DFT results

Sr2B5O9(OH)·H2O [P1] by DFT (r2SCAN) → depth of the hole polaron level 2.69 eV, hole self-trapping energy 1.16 eV
B7Nb4O24Rb4Sb [P1] by DFT (r2SCAN) → depth of the hole polaron level 2.37 eV, hole self-trapping energy 1.12 eV
F7Ge2NbO [P21] by r2SCAN+rVV10 → depth of the hole polaron level 2.93 eV, hole self-trapping energy 1.36 eV
P2Rb4S6 [P21/c] by r2SCAN+rVV10 → depth of the hole polaron level 1.23 eV, hole self-trapping energy 0.38 eV
Ca4Nb2O9 [P21/c] by DFT (r2SCAN) → depth of the hole polaron level 2.44 eV, hole self-trapping energy 1.05 eV
monoclinic Dy2O3 [C2/m] by DFT (r2SCAN) → depth of the hole polaron level 1.83 eV, hole self-trapping energy 0.50 eV
ceria (CeO2) [Fm-3m] by DFT (r2SCAN) → depth of the hole polaron level 0.77 eV, hole self-trapping energy 0.09 eV
CaNaO4Sb [Pnma] by DFT (r2SCAN) → depth of the hole polaron level 1.85 eV, hole self-trapping energy 0.67 eV
Ge3O12Te2 [P-6] by DFT (r2SCAN) → depth of the hole polaron level 2.64 eV, hole self-trapping energy 1.13 eV, O-centered hole polaron level depth 2.64 eV
Ga3Ge3HNa4O13 [Cc] by DFT (r2SCAN) → depth of the hole polaron level 3.05 eV, hole self-trapping energy 1.54 eV
Mg3O12PbTi4 [R-3] by r2SCAN+rVV10 → depth of the hole polaron level 1.31 eV
BiV3O9 [C2221] by DFT (r2SCAN) → depth of the hole polaron level 1.39 eV, hole self-trapping energy 0.57 eV
LiAlSiO4 [P6422] by DFT (r2SCAN) → depth of the hole polaron level 2.58 eV, hole self-trapping energy 0.90 eV, O-centered hole polaron level depth 2.58 eV
BBe6N4O4P [P-42m] by r2SCAN+rVV10 → depth of the hole polaron level 0.96 eV, hole self-trapping energy 0.28 eV
ErO6Pr3 [R-3] by DFT (r2SCAN) → depth of the hole polaron level 1.12 eV, hole self-trapping energy 0.46 eV
ZrMo2O8 [C2/c] by DFT (r2SCAN) → depth of the hole polaron level 1.63 eV, hole self-trapping energy 0.53 eV
GaLiO13Sn2Ta2Zr [C2221] by DFT (r2SCAN) → depth of the hole polaron level 2.31 eV
AlCl4In [P21/c] by DFT (r2SCAN) → depth of the hole polaron level 2.92 eV, hole self-trapping energy 1.30 eV